Relaxed structures from a DFT study of a Ga vacancy near the interface of Si3N4 on the polar faces of Al0.25Ga0.75N

They can include metastable forms and reference structures, such as a clean host or a free molecule. Learned potentials proposed many of the starting structures, and made any amorphous part.

A periodic cell (Al20Ga54H21N146Si50, charge +1), relaxed in r2SCAN:
291
Lattice="11.4786 0 0 -0.4415 11.4701 0 -0.3003 -0.2072 23.7841" pbc="T T T"
H 7.203 10.314 0.013
N 10.193 1.204 0.467
N 0.041 6.625 0.534
N 9.172 4.406 0.682
N 6.986 1.981 0.793
N 3.83 2.714 0.839
N 0.747 3.521 0.839
N 6.086 5.023 0.774
N 2.128 8.892 0.819
N 10.557 9.678 0.793
N 4.301 11.08 0.78
N 1.635 0.422 0.937
N 8.289 7.363 0.907
N 5.236 8.037 0.909
N 3.099 5.798 0.958
N 7.449 10.418 0.989
Ga 8.739 2.497 1.236
Al 0.4 1.678 1.344
Ga 10.13 7.847 1.289
Al 9.233 10.968 1.268
Ga 6.529 0.279 1.424
Ga 3.359 0.893 1.433
Ga 5.683 3.188 1.4
Ga 10.948 4.868 1.395
Ga 7.831 5.565 1.444
Ga 1.789 7.046 1.359
Al 0.842 10.186 1.373
Ga 2.574 4.09 1.458
Al 4.762 6.264 1.451
Ga 6.979 8.628 1.532
Ga 3.898 9.329 1.487
N 9.213 10.941 3.189
N 0.354 1.751 3.268
N 8.787 2.511 3.254
N 10.96 4.838 3.312
N 10.093 7.826 3.253
N 0.867 10.072 3.285
N 6.523 0.203 3.376
N 3.488 0.948 3.386
N 5.657 3.316 3.366
N 2.572 4.048 3.411
N 7.822 5.539 3.372
N 4.823 6.324 3.378
N 1.732 7.108 3.364
N 6.942 8.608 3.446
N 3.894 9.317 3.418
Ga 10.54 9.645 3.823
Ga 1.679 0.438 3.895
Ga 10.093 1.233 3.92
Ga 6.995 2.01 3.929
Al 3.038 5.823 3.913
Ga 7.454 10.43 3.947
Ga 3.898 2.746 3.99
Ga 0.799 3.514 3.962
Ga 9.199 4.278 3.95
Al 6.084 5.05 3.977
Ga -0.037 6.606 3.964
Ga 8.327 7.336 3.954
Al 5.209 8.075 4.01
Al 2.132 8.853 3.972
Ga 4.342 11.139 4.032
N 10.528 9.646 5.748
N 2.991 5.84 5.847
N 1.682 0.445 5.888
N 10.098 1.204 5.888
N 6.991 1.947 5.909
N 3.889 2.736 5.942
N 0.765 3.545 5.927
N 9.25 4.287 5.911
N 6.107 5.037 5.87
N -0.041 6.567 5.929
N 8.334 7.358 5.905
N 5.178 8.13 5.898
N 2.145 8.854 5.885
N 7.435 10.445 5.914
N 4.374 11.122 5.995
Ga 10.117 7.912 6.433
Al 6.562 0.199 6.529
Ga 0.38 1.736 6.543
Ga 8.768 2.476 6.511
Ga 5.669 3.246 6.534
Ga 2.565 4.046 6.517
Al 10.976 4.815 6.517
Ga 7.878 5.554 6.493
Ga 4.768 6.313 6.512
Al 1.715 7.094 6.474
Ga 6.967 8.639 6.487
Al 3.869 9.365 6.519
Ga 0.771 10.123 6.468
Ga 9.246 10.87 6.469
Ga 3.442 0.943 6.559
N 6.601 0.173 8.443
N 10.982 4.866 8.421
N 7.868 5.586 8.439
N 1.72 7.099 8.37
N 10.173 8.211 8.383
N 6.925 8.622 8.438
N 3.842 9.329 8.419
N 9.457 10.655 8.445
N 3.368 0.933 8.534
N 0.411 1.711 8.521
N 8.802 2.426 8.464
N 5.639 3.264 8.498
N 2.607 3.999 8.482
N 4.823 6.31 8.474
N 0.496 10.086 8.467
N 10.515 9.621 8.928
Ga 9.215 4.29 9.024
Al 6.118 5.037 9.047
Ga -0.045 6.702 9.024
Ga 8.339 7.43 9.007
Al 5.188 8.089 9.025
Ga 10.144 1.134 9.126
Ga 6.999 1.976 9.096
Al 3.881 2.729 9.099
Ga 0.833 3.543 9.131
Ga 3.017 5.809 9.089
Ga 2.054 8.85 9.122
Ga 7.503 10.349 9.104
Ga 4.319 11.114 9.069
Al 1.618 0.404 9.166
N 9.204 4.306 10.943
N 6.144 5.017 10.937
N -0.045 6.739 10.938
N 8.401 7.441 10.907
N 5.205 8.096 10.909
N 3.896 2.759 10.995
N 2.952 5.858 11.035
N 4.284 11.052 11.005
N 1.645 0.413 11.077
N 10.079 1.23 11.059
N 7.049 1.984 11.061
N 0.804 3.516 11.123
N 2.144 8.844 11.084
N 7.481 10.412 11.054
Ga 10.959 4.918 11.512
Ga 6.491 0.174 11.598
Al 8.801 2.559 11.577
Ga 5.674 3.233 11.624
Ga 7.891 5.644 11.564
Ga 4.784 6.276 11.557
Ga 10.124 8.073 11.63
Ga 6.984 8.603 11.563
Al 3.927 9.279 11.609
Ga 3.468 0.957 11.697
Al 0.347 1.712 11.659
Al 1.661 7.095 11.683
Ga 2.6 4.064 11.786
Ga 9.195 10.962 11.875
Ga 0.955 10.139 11.989
H 0.262 1.532 13.234
H 3.606 1.079 13.268
N 6.107 0.041 13.429
N 8.964 2.941 13.378
N 10.805 5.216 13.437
N 5.009 6.115 13.45
N 6.982 8.28 13.44
N 8.089 5.777 13.476
N 1.395 7.169 13.549
N 9.997 7.83 13.504
N 4.059 8.698 13.553
N 5.576 3.148 13.721
N 2.953 4.286 13.654
N 9.026 0.008 13.851
H 6.549 3.406 13.929
H -0.003 4.546 13.85
Si 9.16 4.569 13.92
N 1.606 9.844 13.857
Si 8.398 7.42 14.007
Si 5.491 7.622 14.044
H 4.261 9.631 13.953
Si -0.21 6.851 14.122
Si 4.555 4.663 14.214
H 0.448 2.661 14.296
Si 2.396 8.339 14.337
H 9.321 10.986 14.417
Si 5.631 1.368 14.476
Si 6.959 11.202 14.508
Si 8.85 1.737 14.584
N 0.553 3.406 14.997
Si 2.175 3.909 15.121
Si 0.902 10.616 15.142
N 7.27 1.408 15.168
N 1.528 0.817 15.388
N 10.675 10.657 15.545
N 9.209 4.329 15.587
N 3.377 2.75 15.704
N 8.462 7.859 15.713
N 4.666 0.478 15.772
N 10.105 1.849 15.781
N 5.688 7.665 15.753
N 6.585 10.184 15.794
N 4.711 4.847 15.944
N -0.382 6.799 15.87
Si 10.623 3.472 16.028
N 2.81 8.047 16.017
Si 3.03 1.191 16.147
Si -0.096 0.818 16.156
H 9.029 5.115 16.198
N 1.952 5.264 16.245
Si 7.036 8.595 16.302
Si 4.543 3.356 16.844
Si 9.804 7.59 16.753
Si 4.376 7.934 16.757
N 1.285 10.026 16.77
Si 5.268 10.872 16.789
H 6.437 2.086 16.943
Si 0.502 5.759 17.01
Si 3.444 5.404 17.057
Si -0.369 10.204 17.168
N 4.244 9.582 17.39
N 11.075 4.219 17.47
Si 2.511 9.169 17.47
N 5.7 2.379 17.59
H 6.811 6.05 17.695
N 2.602 1.36 17.794
N 10.293 8.92 17.799
N -0.143 0.322 17.874
N 9.398 6.437 17.943
N 6.852 0.128 18.038
N 4.059 6.708 17.957
N 7.082 8.772 18.012
N 3.492 4.013 18.055
H 2.049 0.62 18.199
N 0.607 6.754 18.445
H 8.741 2.145 18.518
Si 7.928 5.996 18.652
Si 7.37 10.366 18.742
Si 2.673 2.74 18.797
Si 10.062 3.891 18.912
Si 5.914 1.285 19.019
N 9.642 2.211 18.984
N 8.355 4.433 19.201
Si 10.568 6.516 19.227
N 2.111 8.851 19.2
Si 10.358 0.69 19.285
N 8.977 10.675 19.367
Si 10.107 9.299 19.506
Si 6.501 8.129 19.578
Si 4.275 6.282 19.683
N 4.978 -0.059 19.817
N 1.297 3.03 19.824
Si 1.606 7.27 19.801
N 10.931 4.982 19.935
N 3.812 2.309 19.984
N 5.425 4.908 20.026
N 2.565 5.862 20.132
N 7.498 6.866 20.105
N 4.893 7.928 20.132
N 6.401 2.482 20.241
N 9.901 7.772 20.176
N 6.639 9.758 20.179
Si 7.11 4.051 20.299
N 2.142 0.322 20.367
Si 1.717 10.067 20.443
Si 1.127 4.656 20.47
N -0.029 9.892 20.459
Si 4.894 3.376 20.619
Si 3.773 0.748 20.655
Si 4.781 9.74 20.663
Si 1.127 1.6 20.91
N 10.987 0.94 21.001
H -0.388 10.707 20.973
Si 8.695 7.377 21.326
N 0.707 7.372 21.42
H 0.165 8.236 21.379
N 3.137 9.88 21.538
Si 7.264 10.098 21.776
N 8.366 0.289 22.013
N 7.346 4.326 22.041
N 0.778 4.831 22.185
N 9.546 6.032 22.22
N 8.21 8.751 22.181
H 7.558 0.836 22.334
N 4.071 0.946 22.336
N 4.505 3.652 22.276
N 5.532 10.151 22.268
Si 9.804 1.264 22.367
N 1.666 2.298 22.398
N 10.106 3.042 22.378
H 5.471 6.147 22.406
Si -0.162 6.241 22.496
Si 8.956 4.408 22.689
Si 5.762 4.754 22.801
Si 4.048 10.831 22.812
Si 3.42 2.416 22.9
Si 0.37 3.353 22.896
H 1.916 8.656 23.582
H 10.2 9.444 23.552
H 7.917 7.308 23.68
H 4.963 7.884 23.671

A periodic cell (Al20Ga54H21N146Si50, charge +1), relaxed in r2SCAN:
291
Lattice="11.4786 0 0 -0.4415 11.4701 0 -0.3003 -0.2072 23.7841" pbc="T T T"
H 7.276 10.26 0.02
N 10.193 1.181 0.469
N 0.035 6.612 0.54
N 9.17 4.391 0.682
N 6.986 1.952 0.784
N 3.83 2.694 0.837
N 0.746 3.505 0.837
N 6.09 5.003 0.779
N 2.119 8.87 0.839
N 10.555 9.652 0.816
N 4.298 11.058 0.77
N 1.632 0.392 0.947
N 8.298 7.343 0.922
N 5.239 8.016 0.91
N 3.089 5.777 0.968
N 7.463 10.389 1.004
Ga 8.738 2.474 1.244
Al 0.394 1.66 1.349
Ga 10.131 7.832 1.343
Al 9.244 10.938 1.315
Ga 6.533 0.245 1.424
Ga 3.361 0.869 1.441
Ga 5.686 3.161 1.407
Ga 10.945 4.851 1.411
Ga 1.77 7.027 1.387
Al 0.828 10.154 1.413
Ga 2.569 4.056 1.469
Ga 7.835 5.548 1.466
Al 4.767 6.245 1.457
Ga 3.897 9.307 1.49
Ga 6.984 8.599 1.555
N 8.78 2.469 3.248
N 9.221 10.892 3.233
N 0.35 1.714 3.259
N 10.957 4.806 3.324
N 10.093 7.799 3.3
N 0.845 10.038 3.319
N 6.517 0.166 3.369
N 3.479 0.912 3.382
N 5.655 3.273 3.362
N 2.57 4.013 3.407
N 7.819 5.508 3.386
N 4.81 6.285 3.371
N 1.721 7.066 3.377
N 3.887 9.282 3.413
N 6.941 8.565 3.461
Ga 1.671 0.405 3.928
Ga 10.092 1.196 3.942
Ga 6.991 1.967 3.946
Al 3.031 5.782 3.935
Ga 10.535 9.599 3.95
Ga 3.895 2.705 4
Ga 0.796 3.469 3.97
Ga 9.193 4.235 3.957
Al 6.076 5.009 3.977
Ga -0.053 6.571 4.022
Ga 8.333 7.303 4.011
Al 5.202 8.037 4.015
Al 2.126 8.817 3.993
Ga 7.447 10.393 3.97
Ga 4.333 11.101 4.042
N 1.675 0.409 5.887
N 10.092 1.172 5.887
N 6.979 1.899 5.918
N 3.882 2.686 5.942
N 0.769 3.477 5.92
N 9.241 4.228 5.904
N 6.087 4.978 5.857
N 2.988 5.779 5.851
N 5.167 8.072 5.893
N 2.149 8.793 5.882
N 10.52 9.585 5.904
N 7.405 10.402 5.912
N -0.051 6.508 5.979
N 8.333 7.307 5.954
N 4.352 11.075 5.995
Al 6.535 0.152 6.547
Ga 8.76 2.424 6.536
Ga 5.655 3.194 6.546
Ga 2.557 3.987 6.532
Al 10.971 4.727 6.514
Ga 7.858 5.481 6.483
Ga 4.763 6.259 6.516
Al 1.719 7.042 6.482
Ga 6.952 8.597 6.493
Al 3.865 9.311 6.529
Ga 3.425 0.898 6.586
Ga 0.37 1.67 6.578
Ga 0.811 10.089 6.571
Ga 9.205 10.857 6.557
Ga 10.105 7.842 6.662
N 10.994 4.65 8.404
N 7.782 5.416 8.413
N 1.749 7.021 8.367
N 6.898 8.568 8.435
N 3.899 9.261 8.422
N 9.095 10.94 8.442
N 6.507 0.145 8.457
N 8.757 2.42 8.488
N 5.607 3.198 8.511
N 2.598 3.932 8.499
N 4.822 6.238 8.478
N 0.98 10.161 8.457
N 3.394 0.934 8.558
N 0.401 1.613 8.564
N 10.05 7.688 8.611
Ga 0.008 6.446 8.941
Ga 8.21 7.234 8.924
Ga 9.197 4.234 9.024
Al 5.188 8.021 9.017
Ga 6.975 1.923 9.103
Al 3.876 2.678 9.118
Al 6.081 4.941 9.056
Ga 3.023 5.739 9.086
Ga 2.097 8.796 9.116
Ga 7.434 10.335 9.094
Ga 4.278 11.064 9.073
Al 1.671 0.345 9.207
Ga 10.089 1.113 9.165
Ga 0.837 3.413 9.15
N 8.272 7.328 10.848
Ga 10.106 7.896 10.8
N 0.028 6.562 10.882
N 5.179 8.029 10.904
N 3.875 2.682 11.025
N 9.203 4.26 10.954
N 6.129 4.943 10.961
N 2.971 5.776 11.041
N 4.249 10.993 11.027
N 10.053 1.149 11.137
N 7.037 1.933 11.084
N 2.146 8.761 11.097
N 7.431 10.364 11.069
N 1.603 0.303 11.161
N 0.802 3.417 11.168
Ga 10.97 4.83 11.517
Ga 6.949 8.556 11.504
Ga 6.449 0.125 11.598
Al 8.787 2.526 11.602
Ga 5.653 3.17 11.627
Ga 7.875 5.589 11.559
Ga 4.786 6.222 11.554
Al 1.683 7.021 11.647
Al 3.908 9.215 11.59
Ga 3.432 0.877 11.736
Al 0.326 1.621 11.712
Ga 2.598 3.995 11.781
Ga 9.058 10.923 11.972
Ga 0.937 9.986 12.056
N 10.396 9.251 12.215
H 3.652 1.074 13.309
H 0.211 1.5 13.296
N 10.082 8.158 13.321
N 6.098 0.055 13.443
N 8.935 3.014 13.4
N 10.801 5.331 13.428
N 6.965 8.366 13.409
N 8.192 5.929 13.455
N 5.05 6.114 13.457
N 1.448 7.189 13.521
N 4.083 8.695 13.555
N 5.566 3.149 13.738
N 2.971 4.296 13.66
N 9.011 0.037 13.883
H 6.548 3.386 13.928
H 0.015 4.711 13.887
Si 9.177 4.659 13.926
Si 8.43 7.599 13.892
H 4.299 9.639 13.921
N 1.636 9.839 13.902
Si -0.174 6.991 14.019
Si 5.515 7.637 14.034
H 0.425 2.72 14.246
Si 4.578 4.672 14.222
Si 2.44 8.354 14.34
Si 5.605 1.381 14.467
H 9.314 11.03 14.453
Si 6.944 11.24 14.522
Si 8.827 1.794 14.597
N 0.538 3.459 14.957
Si 2.161 3.944 15.119
N 7.251 1.442 15.175
Si 0.923 10.637 15.156
N 1.531 0.845 15.39
N 10.69 10.682 15.548
N 9.207 4.389 15.587
N 8.514 7.984 15.625
N 3.351 2.788 15.722
N 5.719 7.681 15.747
N 4.654 0.506 15.784
N 10.101 1.888 15.779
N -0.383 6.898 15.788
N 6.573 10.216 15.799
Si 10.619 3.513 16.005
N 4.716 4.866 15.951
N 2.834 8.058 16.022
Si -0.097 0.85 16.144
Si 3.027 1.215 16.151
H 9.066 5.177 16.206
N 1.952 5.306 16.226
Si 7.058 8.634 16.273
Si 9.813 7.661 16.709
Si 4.404 7.951 16.756
N 1.304 10.058 16.786
Si 5.264 10.897 16.794
H 6.427 2.11 16.936
Si 4.541 3.384 16.853
Si 0.492 5.822 16.957
Si 3.439 5.432 17.052
Si -0.351 10.243 17.176
N 11.08 4.269 17.439
N 4.256 9.596 17.393
Si 2.523 9.179 17.47
N 5.691 2.396 17.589
H 6.812 6.069 17.663
N 2.602 1.386 17.797
N 10.302 8.959 17.792
N -0.136 0.361 17.87
N 9.397 6.485 17.887
N 6.857 0.151 18.034
N 4.071 6.725 17.954
N 7.11 8.789 17.991
N 3.479 4.039 18.053
H 2.036 0.649 18.192
N 0.604 6.795 18.405
H 8.742 2.178 18.528
Si 7.935 6.023 18.613
Si 7.38 10.387 18.73
Si 2.668 2.763 18.803
Si 10.07 3.921 18.887
Si 5.92 1.302 19.017
N 9.655 2.244 18.972
N 8.361 4.464 19.173
Si 10.566 6.548 19.186
N 2.117 8.861 19.196
Si 10.363 0.718 19.282
N 8.981 10.704 19.358
Si 10.107 9.323 19.498
Si 6.509 8.146 19.559
Si 4.278 6.299 19.677
N 4.982 -0.039 19.807
N 1.288 3.045 19.823
Si 1.599 7.285 19.786
N 10.937 5.019 19.906
N 3.81 2.33 19.987
N 5.422 4.925 20.019
N 2.558 5.878 20.116
N 7.505 6.877 20.077
N 4.903 7.943 20.119
N 6.408 2.508 20.225
N 9.895 7.788 20.153
N 6.643 9.772 20.16
Si 7.115 4.083 20.284
N 2.144 0.334 20.357
Si 1.721 10.078 20.437
Si 1.121 4.674 20.465
N -0.026 9.903 20.453
Si 3.775 0.761 20.649
Si 4.9 3.391 20.62
Si 4.785 9.751 20.652
Si 1.126 1.607 20.908
N 10.987 0.948 20.997
H -0.384 10.718 20.968
Si 8.695 7.381 21.314
N 0.694 7.375 21.407
H 0.157 8.242 21.374
N 3.139 9.886 21.525
Si 7.261 10.106 21.766
N 8.363 0.294 22.006
N 7.35 4.337 22.03
N 0.769 4.833 22.178
N 9.544 6.034 22.209
N 8.207 8.755 22.163
N 4.075 0.945 22.329
N 4.511 3.653 22.278
N 5.533 10.157 22.252
H 7.561 0.832 22.357
Si 9.803 1.258 22.377
N 1.668 2.299 22.397
N 10.108 3.04 22.378
H 5.474 6.141 22.416
Si -0.17 6.244 22.5
Si 8.956 4.407 22.693
Si 5.771 4.748 22.811
Si 4.049 10.827 22.807
Si 3.425 2.411 22.901
Si 0.367 3.351 22.897
H 1.89 8.637 23.601
H 10.194 9.416 23.577
H 7.94 7.279 23.694
H 4.976 7.864 23.674

A periodic cell (Al20Ga54H21N146Si50, charge +1), relaxed in r2SCAN:
291
Lattice="11.4786 0 0 -0.4415 11.4701 0 -0.3003 -0.2072 23.7841" pbc="T T T"
H 7.249 10.328 0.009
N 10.194 1.2 0.465
N 0.038 6.629 0.533
N 9.171 4.405 0.674
N 6.985 1.98 0.78
N 3.829 2.714 0.833
N 0.746 3.521 0.833
N 6.084 5.024 0.764
N 2.123 8.897 0.821
N 10.557 9.68 0.8
N 4.299 11.081 0.774
N 1.635 0.419 0.943
N 8.296 7.365 0.905
N 5.233 8.039 0.891
N 3.093 5.799 0.954
N 7.46 10.423 0.992
Ga 8.737 2.497 1.242
Al 0.394 1.683 1.35
Ga 10.13 7.858 1.32
Al 9.243 10.964 1.3
Ga 6.532 0.276 1.426
Ga 3.364 0.893 1.442
Ga 5.685 3.188 1.403
Ga 10.944 4.869 1.398
Ga 7.832 5.568 1.442
Al 4.769 6.27 1.446
Ga 1.779 7.056 1.368
Al 0.832 10.179 1.397
Ga 2.569 4.081 1.461
Ga 6.978 8.631 1.524
Ga 3.898 9.329 1.488
N 8.785 2.509 3.245
N 9.223 10.933 3.215
N 0.358 1.75 3.258
N 10.961 4.837 3.304
N 10.098 7.836 3.274
N 0.858 10.075 3.302
N 6.521 0.205 3.367
N 3.485 0.95 3.381
N 5.658 3.314 3.356
N 2.574 4.055 3.401
N 7.819 5.537 3.358
N 4.817 6.322 3.362
N 1.738 7.107 3.352
N 6.936 8.608 3.427
N 3.892 9.319 3.409
Ga 1.678 0.44 3.923
Ga 10.095 1.234 3.932
Ga 6.996 2.007 3.938
Al 3.039 5.825 3.931
Ga 10.543 9.645 3.915
Ga 3.9 2.747 3.994
Ga 0.799 3.511 3.967
Ga 9.198 4.28 3.951
Al 6.083 5.05 3.972
Ga -0.035 6.602 3.974
Ga 8.32 7.338 3.955
Al 5.209 8.077 4.007
Al 2.133 8.855 3.987
Ga 7.45 10.426 3.956
Ga 4.34 11.138 4.037
N 2.998 5.837 5.849
N 1.688 0.457 5.881
N 10.101 1.223 5.877
N 6.989 1.949 5.907
N 3.892 2.742 5.933
N 0.775 3.537 5.92
N 9.253 4.292 5.9
N 6.101 5.034 5.856
N -0.019 6.547 5.911
N 8.313 7.35 5.878
N 5.181 8.123 5.886
N 2.16 8.842 5.879
N 10.533 9.641 5.862
N 7.414 10.443 5.898
N 4.364 11.123 5.987
Al 6.549 0.2 6.533
Ga 8.769 2.485 6.517
Ga 5.669 3.25 6.535
Ga 2.569 4.046 6.526
Al 10.984 4.802 6.518
Ga 7.872 5.553 6.489
Ga 4.773 6.315 6.516
Al 1.72 7.095 6.486
Ga 10.102 7.858 6.497
Ga 6.97 8.637 6.49
Al 3.88 9.359 6.527
Ga 9.213 10.9 6.535
Ga 3.443 0.952 6.572
Ga 0.384 1.727 6.56
Ga 0.82 10.135 6.568
N 6.526 0.205 8.442
N 11.007 4.774 8.419
N 7.813 5.523 8.427
N 1.736 7.093 8.379
N 10.042 7.688 8.359
N 6.933 8.616 8.439
N 3.93 9.318 8.42
N 9.094 11.013 8.42
N 3.433 1.011 8.537
N 0.425 1.699 8.537
N 8.769 2.496 8.463
N 5.635 3.273 8.497
N 2.618 4.007 8.491
N 4.827 6.306 8.479
N 1.026 10.24 8.456
Ga 9.212 4.312 9.019
Al 6.103 5.021 9.046
Ga -0.029 6.62 9.013
Ga 8.308 7.355 8.991
Al 5.221 8.08 9.028
Ga 10.114 1.197 9.127
Ga 6.99 1.984 9.087
Al 3.904 2.758 9.105
Ga 0.852 3.508 9.133
Ga 3.022 5.816 9.088
Ga 2.126 8.86 9.125
Ga 7.442 10.387 9.09
Ga 4.299 11.124 9.061
Al 1.712 0.443 9.19
N 6.142 5.009 10.946
N -0.005 6.662 10.941
N 8.35 7.399 10.906
N 5.218 8.089 10.921
N 3.913 2.776 11.015
N 9.205 4.322 10.951
N 2.974 5.851 11.049
N 4.27 11.051 11.012
N 1.706 0.469 11.131
N 10.08 1.3 11.069
N 7.047 1.981 11.067
N 0.827 3.505 11.14
N 2.178 8.822 11.102
N 7.451 10.415 11.055
Ga 10.977 4.883 11.507
Ga 10.111 7.94 11.518
Ga 6.48 0.162 11.58
Al 8.794 2.583 11.575
Ga 5.688 3.237 11.624
Ga 7.879 5.637 11.551
Ga 4.797 6.278 11.55
Ga 6.991 8.609 11.553
Al 3.931 9.269 11.601
Ga 3.502 0.976 11.701
Al 0.358 1.715 11.67
Al 1.676 7.09 11.672
N 10.567 9.79 11.704
Ga 2.61 4.067 11.771
Ga 9.134 11.046 11.815
Ga 0.965 10.14 11.937
H 3.854 1.175 13.31
H 0.228 1.549 13.252
N 6.094 -0.013 13.415
N 8.925 2.96 13.389
N 10.806 5.198 13.446
N 9.98 7.739 13.444
N 6.975 8.297 13.449
N 8.095 5.799 13.49
N 5.036 6.105 13.46
N 1.406 7.162 13.559
N 4.069 8.683 13.565
N 5.575 3.153 13.725
N 2.964 4.295 13.675
N 9.002 0.029 13.834
H -0.011 4.519 13.856
Si 9.16 4.571 13.931
H 4.275 9.622 13.948
N 1.635 9.846 13.863
H 6.551 3.377 13.952
Si 8.376 7.445 14.012
Si 5.493 7.63 14.049
Si -0.192 6.821 14.119
Si 4.584 4.653 14.224
H 0.446 2.658 14.299
Si 2.404 8.351 14.333
Si 5.55 1.33 14.4
H 9.312 10.997 14.359
Si 6.943 11.202 14.496
Si 8.81 1.738 14.575
N 0.547 3.399 15.01
N 7.217 1.402 15.132
Si 2.158 3.923 15.139
Si 0.904 10.607 15.13
N 1.513 0.814 15.378
N 10.673 10.643 15.539
N 9.204 4.342 15.601
N 3.348 2.759 15.715
N 8.475 7.894 15.707
N 4.636 0.468 15.764
N 10.078 1.848 15.774
N 5.696 7.658 15.762
N 6.575 10.188 15.794
N -0.383 6.801 15.868
Si 10.608 3.464 16.034
N 4.719 4.84 15.954
N 2.816 8.044 16.023
Si -0.12 0.81 16.133
Si 3.01 1.182 16.139
H 9.046 5.135 16.209
N 1.951 5.273 16.256
Si 7.035 8.606 16.302
Si 4.543 3.352 16.846
Si 9.807 7.6 16.753
Si 4.382 7.932 16.763
N 1.287 10.033 16.772
Si 5.261 10.88 16.781
H 6.408 2.055 16.913
Si 0.492 5.759 17.015
Si 3.449 5.404 17.063
Si -0.366 10.207 17.165
N 4.241 9.584 17.388
N 11.071 4.217 17.473
Si 2.507 9.168 17.469
N 5.686 2.356 17.576
H 6.811 6.048 17.687
N 2.585 1.363 17.787
N 10.302 8.922 17.802
N -0.152 0.326 17.863
N 9.397 6.443 17.938
N 6.849 0.127 18.034
N 4.064 6.705 17.962
N 7.083 8.773 18.012
N 3.489 4.007 18.052
H 1.987 0.642 18.165
N 0.604 6.752 18.448
H 8.736 2.146 18.518
Si 7.926 5.997 18.646
Si 7.368 10.366 18.741
Si 2.667 2.737 18.798
Si 10.058 3.889 18.913
Si 5.911 1.279 19.016
N 9.638 2.211 18.983
N 8.355 4.435 19.196
Si 10.563 6.519 19.229
N 2.109 8.847 19.198
Si 10.355 0.69 19.282
N 8.975 10.676 19.362
Si 10.106 9.302 19.505
Si 6.501 8.131 19.578
Si 4.277 6.282 19.687
N 4.975 -0.063 19.811
N 1.296 3.031 19.827
Si 1.604 7.27 19.805
N 10.933 4.984 19.933
N 3.815 2.303 19.973
N 5.423 4.906 20.016
N 2.564 5.861 20.13
N 7.497 6.864 20.101
N 4.893 7.928 20.132
N 6.399 2.483 20.227
N 9.896 7.775 20.175
N 6.637 9.759 20.177
Si 7.11 4.051 20.295
N 2.138 0.322 20.358
Si 1.715 10.067 20.439
Si 1.129 4.657 20.474
N -0.03 9.891 20.457
Si 4.893 3.374 20.612
Si 3.771 0.744 20.65
Si 4.78 9.74 20.664
Si 1.122 1.595 20.91
N 10.983 0.936 20.997
H -0.39 10.706 20.973
Si 8.691 7.375 21.328
N 0.702 7.37 21.417
H 0.165 8.237 21.38
N 3.133 9.881 21.532
Si 7.259 10.099 21.776
N 8.361 0.289 22.009
N 7.345 4.323 22.033
N 0.776 4.83 22.185
N 9.545 6.028 22.211
N 8.205 8.751 22.174
H 7.556 0.834 22.342
N 4.069 0.945 22.328
N 4.501 3.651 22.266
N 5.527 10.152 22.263
Si 9.801 1.258 22.375
N 1.662 2.292 22.397
N 10.106 3.039 22.371
H 5.467 6.14 22.392
Si -0.166 6.242 22.503
Si 8.954 4.404 22.688
Si 5.762 4.751 22.797
Si 4.046 10.832 22.812
Si 3.42 2.413 22.899
Si 0.364 3.349 22.896
H 1.902 8.668 23.584
H 10.199 9.446 23.56
H 7.937 7.311 23.679
H 4.958 7.89 23.654
